Simulation summary

| compound | case | theory | remark | log10 A (s⁻¹), reaction from the adsorbed state, 250 °C | log10 of the first-order rate constant for reaction of the adsorbed species, in s⁻¹, at 250 °C |
|---|---|---|---|---|---|
| amorphous HfO2 with 6.7 OH per nm² | reaction O-H* + Hf(NMe2)4 → O-Hf(NMe2)3* + HNMe2 (Hf(NMe2)4 = tetrakis(dimethylamido)hafnium) at a full inhibitor layer of 1-hexyne (bound by BuCCH + OH* → C6H9* + H2O; 5.0 per nm²), 1.19 nm² cell, gas at 10 Pa | transition-state theory on r2SCAN+rVV10 | not checked against measurements; from a constrained structure, not a true saddle; one patch of a glass that a learned potential made; with estimated vibrations | 9.9 | -42.1 |